formula & symmetry & method & result \\
\hline
Ga$_{2}$Hf$_{2}$Mg & P4/mbm, #127 & r²SCAN & average atomic basin volume of magnesium from Bader analysis 6.2 Å³; average atomic basin volume of hafnium from Bader analysis 18.4 Å³; average atomic basin volume of gallium from Bader analysis 25.1 Å³ \\
H$_{10}$O$_{8}$Se & P$\bar{4}$2$_{1}$c, #114 & r2SCAN+rVV10 & average atomic basin volume of hydrogen from Bader analysis 1.5 Å³; average atomic basin volume of selenium from Bader analysis 8.7 Å³; average atomic basin volume of oxygen from Bader analysis 18.4 Å³ \\
ZnCu$_{6}$Rh & P$\bar{6}$m2, #187 & r²SCAN & average atomic basin volume of rhodium from Bader analysis 15.6 Å³; average atomic basin volume of copper from Bader analysis 11.5 Å³; average atomic basin volume of zinc from Bader analysis 11.7 Å³ \\
V5RuGa2 & P-4m2 & r²SCAN & average atomic basin volume of vanadium from Bader analysis 11.4 Å³; average atomic basin volume of ruthenium from Bader analysis 18.7 Å³; average atomic basin volume of gallium from Bader analysis 15.3 Å³ \\